DFT results

Calculations on As on Si's site next to N on O's site in alpha-quartz SiO2 in P3221 (charge +1, spin 1/2, about C1 symmetry, nucleus: O with 2 Si at 1.60 to 1.62 Å, 2.67 Å from the atom with the most spin) with hybrid DFT (HSE06) yield an isotropic ¹⁷O hyperfine coupling a of -2.57 MHz, an axial ¹⁷O hyperfine coupling b (A∥ = a + 2b) of -7.82 MHz, a quadrupole coupling eQVzz/h of ¹⁷O of -5.32 MHz, a field-gradient asymmetry η of 0.38, a net spin on the atom (in its Voronoi cell) of 0.041 electrons and a net s spin on the atom (in its PAW sphere) of 0.001 electrons.